Simulation summary

crystal, symmetry, system, method, remark, result
wurtzite AlN, "P6₃mc, No. 186", "Re_Al, total magnetic moment 2 μB for q = +2 and 1 μB for q = +1", HISS, such values missed their lab check, "vertical luminescence energy for conduction-band electron capture, initial defect charge +2 3.11 eV; vertical photoionisation energy for electron release from charge state +1 4.71 eV; Eem^vert (h⁺ capture, initial q = +1) 1.91 eV; E_abs for hole photoemission to the valence band from q = +2 (vertical) 3.51 eV"
InGaZnO4, P2/m, "Hf on In's site next to a vacancy of Ga, with its cations ordered, on the In site with 6 O neighbours at a mean 2.19 Å, net spin 1 μB at charge +1 and 2 μB at charge 0, in a metastable form at charge +1", DD-r²SCAN, may be a broken-symmetry spin state; one charge is never the lowest (negative U); such values missed their lab check, "vertical luminescence energy for conduction-band electron capture, initial defect charge +1 1.80 eV; vertical photoionisation energy for electron release from charge state 0 4.04 eV; E_abs for hole photoemission to the valence band from q = +1 (vertical) 2.29 eV"